First-principles data

a parallel bilayer of MoS2 in AbA BcB stacking (under a vertical pressure of 0.5 GPa, sites lettered from the bottom, anions in capitals) was studied in HSE06 on r²SCAN+rVV10 geometries (remark: not checked against measurements), where its K-point splitting of the top two valence bands equals 62 meV and its site-averaged interlayer electrostatic potential difference φ_upper − φ_lower equals -55.9 mV.

an R-stacked bilayer of trigonal prismatic WS2 with the top-layer anions directly above the bottom-layer metal atoms (P⊥ = 8 GPa, sites bottom → top, anions uppercase) was studied in rev-vdW-DF2 with spin-orbit coupling (remark: not checked against measurements), where its K-point splitting of the top two valence bands equals 180 meV and its site-averaged interlayer electrostatic potential difference φ_upper − φ_lower equals -145.6 mV.

Within HSE06 on r²SCAN+rVV10 geometries, parallel-stacked bilayer H-MoTe2 (AbA BcB) (under -1% biaxial strain, stacking listed bottom to top, anions in uppercase) (remark: not checked against measurements) is found to have a K-point splitting of the top two valence bands of 54 meV and a site-averaged interlayer electrostatic potential difference φ_upper − φ_lower of -44.3 mV.

an R-stacked bilayer of trigonal prismatic MoSe2 with the top-layer anions directly above the bottom-layer metal atoms (under +4% biaxial strain, stacking listed bottom to top, anions in uppercase) was studied in HSE06 on r²SCAN+rVV10 geometries (remark: not checked against measurements), where its K-point splitting of the top two valence bands equals 66 meV and its site-averaged interlayer electrostatic potential difference φ_upper − φ_lower equals -59.5 mV.